According to r²SCAN+rVV10, orthorhombic SrSn(010)/cubic TaC(100) has an interfacial work of separation of 0.97 J m⁻², a minimum distance across the interface d_min of 2.82 Å and a ΔΦ (SrSn relative to TaC) of -1.46 eV.
According to r²SCAN+rVV10, α-CaF2(110)/cubic Co3O4(110) has an interfacial work of separation of 1.20 J m⁻², a minimum distance across the interface d_min of 1.96 Å and an interfacial dipole of -1.86 eV.
At the r²SCAN+rVV10 level, P4/mmm NbRu(110) on P63/mmc Ti2AlC(0001) shows an interfacial work of separation of 5.02 J m⁻², a minimum distance across the interface d_min of 2.72 Å and a ΔΦ (NbRu relative to Ti2AlC) of -0.28 eV.
According to r²SCAN+rVV10, Al3Sc(111) on MgO(110) (rock salt structure) (remark: this method failed a lab check: a work of adhesion's change between two substrates) has an interfacial work of separation of 1.76 J m⁻², a work of adhesion (capped at twice the metal surface energy) of 1.76 J m⁻² and a contact angle (CA) of 80 degrees.